Simulation summary

[r²SCAN] monoclinic PbGeSiO6 (space group P2): E_form = -1.74 eV/atom
[r²SCAN] perovskite YGaO3: E_form = -3.05 eV/atom
[PET-OMAD-S (machine-learned potential)] Cs2CuAsBr6 (space group P4/mmm): E_form = -1.06 eV/atom
[PBE] trigonal Ge2C (space group P-3m1): E_form = 1.25 eV/atom